Formula  Space group  Method  Remark  Harmonic average of the effective mass of holes over crystal directions [m₀]
RbAg₂YCl₆  R3̄, #148  TM  doubtful  3.317
Cd2Be2S3Se  Amm2  DFT-LDA  -  0.379
HgPb₃S₄  P4̄3m, #215  r²SCAN  doubtful: the gap is so narrow that the bands may be inverted  0.830
Al5P2As2Sb  R3m  GGA-PBEsol  doubtful: the gap is so narrow that the bands may be inverted  0.280